Simulation summary

Formula; Symmetry; Method; Result
C7H6MnN4O2; P21/c, #14; r2SCAN+rVV10; "Mn 3d orbital occupancy per atom 5.2; occupied Mn 3d band center relative to the valence band maximum -2.13 eV; C 2p orbital occupancy per atom 2.7; occupied C 2p band center relative to the valence band maximum -5.73 eV; O 2p orbital occupancy per atom 4.8; occupied O 2p band center relative to the valence band maximum -4.62 eV"
Hf2CuAu; P4mm, #99; r2SCAN; "elastic constant C11 196 GPa; elastic constant C12 107 GPa; elastic constant C13 120 GPa; elastic constant C33 211 GPa; elastic constant C44 72.8 GPa; elastic constant C66 84.8 GPa"